DFT results

1. Sc8TiC6 in P1, #1, well-separated dopants: GGA-PBEsol minimum distance between the two titanium atoms 6.099 Å
2. Co2Al5 in P6_3/mmc, #194, neutral vacant Co site (6-fold site), 28-atom supercell, Co-rich conditions: MACE-MPA-0 (machine-learned potential) defect formation energy 1.77 eV
3. FeTaTe3 in P21/m: rev-vdW-DF2 net spin moment 0.36 μB per atom
4. In6AlSb7 in Cm, #8, Sn replacing In (site 4 of 6), site fraction 1/18: r²SCAN unit-cell edge length a 7.982 Å, unit-cell edge length b 4.612 Å, c-axis length 26.46 Å, average distance from the dopant site to its 4 nearest neighbors 2.875 Å, ΔV/V (per-atom volumes) 0.823 %
5. Ca2TiNi3As4 in C222, #21, P replacing As (site 2 of 3), site fraction 1/12: GGA-PBEsol DOS within ~0.4 eV of EF 0.488 states/eV per atom
6. Zr2TiNbN4 in P-6m2, (11-20) surface, 4.6 Å film: r²SCAN+rVV10 DOS within ~0.2 eV of EF 0.717 states/eV per atom
7. Cs4RhO4 in C2/m, #12, P replacing O, site fraction 1/16: LDA total spin moment per cell 9 μ_B, largest local magnetic moment (spin contribution) 1.491 μ_B
8. V8W in I4/mmm, #139, Cr replacing vanadium (14-fold site), site fraction 1/24: r²SCAN+rVV10 DOS within ~0.4 eV of EF 1.357 states/eV per atom
9. TiRh2Sn in I4/mmm, #139, neutral antisite Sn on the Ti sublattice, 32-atom supercell, referenced to the pure elements: PET-MAD-S 1.6 (machine-learned potential) defect formation energy 2.08 eV
10. CsKO in C2/m, #12: HISS+SOC calculated Eg 2.19 eV
11. Ag2AlGaS4 in I-4: LDA incompressibility 80 GPa
12. Sc4Ru3In in P4/mmm, #123, Ti replacing Sc, site fraction 1/16: GGA-PBEsol DOS within ~0.4 eV of EF 0.521 states/eV per atom